First-principles data

crystal & space group & system & method & calculated band gap [eV] & experiment \\
\hline
ordered Mg$_{0.5}$Zn$_{0.5}$O & I$\bar{4}$2d & -1% (100) biaxial strain & HSE06@PBE & 3.8 & Mg0.5Zn0.5O (alloy): band gap = 4.5 eV (film) \\
MgMn$_6$Sn$_6$ & P6/mmm & +2% (0001) biaxial strain & PBEsol & 0.0 & - \\
LiSbO$_2$ & Pmma & - & TPSS & 1.8 & - \\
TiTaCu$_2$ & Pmm2 & - & SCAN & 0.0 & - \\
C & Fd$\bar{3}$m & P = 6 GPa & PBE0 & 6.5 & C (diamond, Fd-3m) at ambient pressure: band gap = 5.4 eV (300 K) \\
NaAgTe & P4/nmm & - & r2SCANh & 1.5 & - \\
AlSb & F-43m & +3% biaxial strain in the (001) plane & GW (G₀W₀@PBE) & 1.3 & unstrained AlSb (sphalerite, F-43m): band gap = 1.58 eV (300 K, indirect) \\
Ge$_5$C$_3$ & Amm2 & P = 15 GPa & HSE06 & 0.0 & - \\
AlBN2 & Pmma & at 1.5 GPa & HSE06@PBE & 3.5 & - \\
ordered K$_{0.5}$Li$_{0.5}$Se & P6$_3$/mmc & - & GW (G₀W₀@PBEsol) & 1.8 & - \\
TiV$_2$W$_3$N$_6$ & Imm2 & uniaxial ε_[001] = +3%, ε$_⊥$ = 0 & r²SCAN & 0.0 & - \\
NiRh$_2$ & I4/mmm & constrained to the NiCu$_2$ lattice & LAK & 0.0 & - \\